Computed values

## O3 adsorbed on bare Ni(111), coverage 1.20 per nm², intact
r2SCAN+rVV10 results
remark: a lower site may have been missed; at best metastable, as a reacted form is lower in r2SCAN+rVV10
shortest bond from adsorbate O to surface Ni: 1.89 Å
largest change in O-O bond length on adsorption: 0.206 Å